Simulation summary

We ran DFT-r2SCAN on O vacancy near the amorphous Al2O3/amorphous InGa3Zn2O8 interface (at a depth of 0.4 Å in amorphous Al2O3 from interface 2, with 2 Al, 1 Ga and 1 In nearest neighbors) (remark: one site in one model; shallow levels aren't counted; includes a wider rearrangement of the stack; a lower structure may be missing) and found that its thermodynamically stable charge state for all Fermi levels in the gap of amorphous InGa3Zn2O8 is 2 e. When O vacancy near the amorphous HfO2/amorphous InGa3Zn2O8 interface (interface 1, depth 1.4 Å into a-InGa3Zn2O8, CN(Ga) = 2, CN(Hf) = 1) is calculated with TASK (remark: one site in one model; shallow levels aren't counted; includes a wider rearrangement of the stack; a lower structure may be missing), the thermodynamically stable charge state for all Fermi levels in the gap of amorphous InGa3Zn2O8 is 2 e.